Simulation summary

Crystal  Symmetry  Case  experimental value  Functional  Remark  Result
cubic IrSbTe  No. 198  temperature: 300  -  Boltzmann equation in r2SCAN  -  lattice thermal conductivity (κ$_{xx}$ + κ$_{yy}$ + κ$_{zz}$)/3 at room temperature (r2SCAN, BTE) 17.75 W m⁻¹ K⁻¹; lattice thermal conductivity along the least conductive direction at room temperature (BTE, r2SCAN) 17.75 W m⁻¹ K⁻¹; lattice thermal conductivity anisotropy ratio κ$_{max}$/κ$_{min}$ at room temperature (BTE, r2SCAN) 1.00; average phonon broadening relative to mode frequency at room temperature from the BTE with the r2SCAN functional 0.17 %; Wigner coherence term as a fraction of the total lattice thermal conductivity at room temperature (r2SCAN, Boltzmann transport) 0.39 %
monoclinic GaVO$_{2}$(OH)$_{2}$  No. 12  temperature: 300  -  Boltzmann equation in r2SCAN+rVV10  without scattering by spins  lattice thermal conductivity (κ$_{xx}$ + κ$_{yy}$ + κ$_{zz}$)/3 at room temperature (r2SCAN, BTE) 30.18 W m⁻¹ K⁻¹; vdW-corrected r2SCAN phonon thermal conductivity κ$_{ph}$ in the direction of poorest heat conduction at room temperature 14.9 W m⁻¹ K⁻¹; lattice thermal conductivity anisotropy ratio κ$_{max}$/κ$_{min}$ at room temperature (BTE, r2SCAN) 2.62
tetragonal V$_{2}$O$_{5}$  No. 85  temperature: 300  V2O5 (Pmmn): thermal conductivity 4.4 W/(m K) (298 K)  Boltzmann equation in r2SCAN+rVV10  -  lattice thermal conductivity (κ$_{xx}$ + κ$_{yy}$ + κ$_{zz}$)/3 at room temperature (r2SCAN, BTE) 4.63 W m⁻¹ K⁻¹; lattice thermal conductivity along the least conductive direction at room temperature (BTE, r2SCAN) 2.28 W m⁻¹ K⁻¹; lattice thermal conductivity anisotropy ratio κ$_{max}$/κ$_{min}$ at room temperature (BTE, r2SCAN) 2.54; average phonon broadening relative to mode frequency at room temperature from the BTE with the r2SCAN functional 3.10 %; Wigner coherence term as a fraction of the total lattice thermal conductivity at room temperature (r2SCAN, Boltzmann transport) 11.00 %
stannite-type Cu$_{2}$HgSiTe$_{4}$  -  temperature: 300  -  Boltzmann equation in r2SCAN+rVV10  -  lattice thermal conductivity (κ$_{xx}$ + κ$_{yy}$ + κ$_{zz}$)/3 at room temperature (r2SCAN, BTE) 2.60 W m⁻¹ K⁻¹; lattice thermal conductivity along the least conductive direction at room temperature (BTE, r2SCAN) 2.15 W m⁻¹ K⁻¹; lattice thermal conductivity anisotropy ratio κ$_{max}$/κ$_{min}$ at room temperature (BTE, r2SCAN) 1.32; average phonon broadening relative to mode frequency at room temperature from the BTE with the r2SCAN functional 2.15 %; Wigner coherence term as a fraction of the total lattice thermal conductivity at room temperature (r2SCAN, Boltzmann transport) 3.22 %
tetragonal LaVO$_{4}$  No. 141  temperature: 300  -  Boltzmann equation in r2SCAN  -  lattice thermal conductivity (κ$_{xx}$ + κ$_{yy}$ + κ$_{zz}$)/3 at room temperature (r2SCAN, BTE) 8.09 W m⁻¹ K⁻¹; lattice thermal conductivity along the least conductive direction at room temperature (BTE, r2SCAN) 7.10 W m⁻¹ K⁻¹; lattice thermal conductivity anisotropy ratio κ$_{max}$/κ$_{min}$ at room temperature (BTE, r2SCAN) 1.42; average phonon broadening relative to mode frequency at room temperature from the BTE with the r2SCAN functional 1.83 %; Wigner coherence term as a fraction of the total lattice thermal conductivity at room temperature (r2SCAN, Boltzmann transport) 3.58 %
tetragonal LiCu$_{2}$VS$_{4}$  No. 111  temperature: 300  -  Boltzmann equation in r2SCAN  -  lattice thermal conductivity (κ$_{xx}$ + κ$_{yy}$ + κ$_{zz}$)/3 at room temperature (r2SCAN, BTE) 7.99 W m⁻¹ K⁻¹; r2SCAN phonon thermal conductivity κ$_{ph}$ in the direction of poorest heat conduction at room temperature 3.88 W m⁻¹ K⁻¹; ratio of the largest to the smallest principal lattice thermal conductivity at room temperature calculated with r2SCAN 2.6; average frequency-normalised phonon broadening at room temperature at the r2SCAN level 2.0 %; Wigner coherence term as a fraction of the total lattice thermal conductivity at room temperature (r2SCAN, Boltzmann transport) 1.19 %
rhombohedral HfTa$_{3}$O$_{6}$  No. 148  temperature: 300  -  Boltzmann equation in r2SCAN  -  lattice thermal conductivity (κ$_{xx}$ + κ$_{yy}$ + κ$_{zz}$)/3 at room temperature (r2SCAN, BTE) 13.06 W m⁻¹ K⁻¹; lattice thermal conductivity along the least conductive direction at room temperature (BTE, r2SCAN) 12.35 W m⁻¹ K⁻¹; lattice thermal conductivity anisotropy ratio κ$_{max}$/κ$_{min}$ at room temperature (BTE, r2SCAN) 1.17; average phonon broadening relative to mode frequency at room temperature from the BTE with the r2SCAN functional 0.88 %; Wigner coherence term as a fraction of the total lattice thermal conductivity at room temperature (r2SCAN, Boltzmann transport) 1.46 %
rhombohedral BeGaNS  No. 160  temperature: 300, grain: 20  -  Boltzmann equation in r2SCAN  -  lattice thermal conductivity (κ$_{xx}$ + κ$_{yy}$ + κ$_{zz}$)/3 at room temperature (r2SCAN, BTE) 71.61 W m⁻¹ K⁻¹; lattice thermal conductivity along the least conductive direction at room temperature (BTE, r2SCAN) 33.89 W m⁻¹ K⁻¹; lattice thermal conductivity anisotropy ratio κ$_{max}$/κ$_{min}$ at room temperature (BTE, r2SCAN) 2.67; average phonon broadening relative to mode frequency at room temperature from the BTE with the r2SCAN functional 0.30 %; Wigner coherence term as a fraction of the total lattice thermal conductivity at room temperature (r2SCAN, Boltzmann transport) 0.57 %; isotropically averaged lattice contribution to the thermal conductivity for a crystallite size of 20 nm at room temperature (DFT, r2SCAN) 12.69 W m⁻¹ K⁻¹